Computed values

At the r²SCAN ΔSCF on r²SCAN+rVV10 geometries level, a surface N atom (bonded to 3 H and Si; donating an H bond to I, donating an H bond to N; level with the adsorbate-free surface's top heavy atom) beside reacted HI (split into I (with no bond to the surface) and H (on N)) on β-Si3N4(0001) with 6.0 NH2 and 6.0 NH per nm² (coverage 0.67 per nm²) (remark: its lab check passed, but had no case like this; other products may be lower) shows a BE(N 1s) relative to E_vac of the surface prior to adsorption (single-line experimental calibration) of 404.00 eV, a N 1s BE shift from the substrate signal of 3.58 eV, a N 1s XPS shift due to initial-state effects, measured from the substrate's own peak of 2.73 eV and a final-state relaxation term in BE(N 1s) − BE(substrate N 1s) of 0.85 eV.

At the LAK on r²SCAN geometries level, the 24 Ga atoms in reduced-density amorphous InGaZnO₄ (ρ = 5.24 g cm⁻³) (defect-free, melt-quenched sample 2) (remark: such values missed their lab check; a learned potential made the glass) shows an average magnitude of the ⁷¹Ga quadrupole coupling constant C_Q over all Ga atoms of 16.6 MHz, a site-averaged magnitude of the ⁷¹Ga NMR quadrupolar coupling C_Q (20 sites with 4 O in the first coordination shell) of 16.8 MHz and a site-averaged magnitude of the ⁷¹Ga NMR quadrupolar coupling C_Q (4 sites with 5 O in the first coordination shell) of 15.4 MHz.

According to r²SCAN+rVV10, the reaction CH3* → CH2* + H* (decomposition of an adsorbed fragment; the group's H moves to a surface C atom that is two bonds from its site) at two neighbouring top atoms (C-CH3 and bare C) on otherwise H-covered diamond(111) (lateral cell size 0.88 nm²) (remark: this method missed its lab check on barriers) has a barrier height ΔE‡ of 1.22 eV and an Ea,rev of 1.18 eV.

At the LDA level, wurtzite AlN alloyed with B at 4.17% of the cation sites ((0001) film, -3% epitaxial strain, one Al₄₆B₂N₄₈ SQS supercell) (remark: not checked against measurements) shows a static relative permittivity εr normal to c at constant strain of 7.80 and a clamped static relative permittivity along the c axis of 9.17.

At the ωB97M-V//ωB97X-D3(BJ) level, the gas-phase dissociation Mn(EtCp)2⁻ → Mn(EtCp) + EtCp⁻ (remark: not checked against measurements; the double hybrid and the other functionals disagree) shows a 0 K dissociation energy of 1.83 eV.

At the r²SCAN level, an O atom (bonded to 2 In and 1 Ga; 3.53 Å from the defect) at interstitial H (charge -1; as a hydroxyl; nearest metals Zn at 2.5 Å, Ga at 2.5 Å, In at 2.7 Å, Ga at 2.8 Å and Ga at 2.8 Å) in amorphous In-Ga-Zn oxide (In:Ga:Zn = 2:2:1) (remark: not checked against measurements; a learned potential made the glass; metals trap two of the electrons, and in HSE06 such forms are almost never as stable as charge +1; without the cell's charged background, about 0.2 eV higher per unit of positive charge; with the core hole its sign may differ) shows an O 1s binding energy shift without final-state effects, relative to the O average in the defect-free film of -0.45 eV and an initial-state contribution to the O 1s binding energy shift, referenced to the same atom with no defect present of -0.03 eV.

According to HSE06 on r²SCAN+rVV10 geometries, a vacuum-separated Hf₀.₅Zr₀.₅O₂ (001) slab containing 6 cation planes and constructed from the non-centrosymmetric orthorhombic structure (space group Pca2_1) (polarization along c, Hf and Zr on alternating planes, (1×2) surface cell of 53 Å² with 1 OH⁻ bound to the positive side and 1 H⁺ to the negative side) (remark: this method missed its lab check; sensitive to the arrangement of H; the k-mesh can miss a band edge) has a bulk-based ionization potential (IP) of the positive polar face of 8.85 eV and an ionisation energy from the bulk band edge (polarisation's negative face) of 7.75 eV.

At the PBEsol ΔSCF on r²SCAN+rVV10 geometries level, a surface Si atom (bonded to 3 O, and to Br of the adsorbate; 1.1 Å below the adsorbate-free surface's top heavy atom) beside reacted HfBr4 (split into Br3Hf (on O and Si) and Br (on Si)) on SiO₂ (amorphous, dried, strained and exposed Si, free OH: 1.4/nm²) (at a coverage of 0.69/nm²) (remark: its lab check passed, but had no case like this; one small patch, and a learned potential made the glass; the surface is metastable, as it has a lower form; other products may be lower) shows a BE(Si 2p3/2) relative to E_vac of the surface prior to adsorption (single-line experimental calibration) of 108.24 eV and a Si 2p3/2 BE shift from the substrate signal of -0.33 eV.